Q: What does r2SCAN+D3(BJ) give for CsInO4RbY (P2/m)?
A: The min. optical phonon freq. at Γ (imag. as negative) is 60.84 1/cm, the mean high-frequency relative permittivity is 3.817 and the orientationally averaged refractive index in the long-wavelength limit is 1.954.